Calculated properties

PBEsol on HSE06 geometries gives Na_Ga in wurtzite GaN (charge 0, spin 1, about Cs symmetry, nucleus: Ga with 4 N at 1.93 to 1.94 Å, 1.94 Å from the atom with the most spin, mean of 2 alike, the lower in isotropic coupling's size of 2 such) (remark: the isotropic part lacks core polarization) a gallium-69 contact hyperfine constant of -35.5 MHz and a b(⁶⁹Ga) (axial hf term, A∥ = a + 2b) of 0.98 MHz.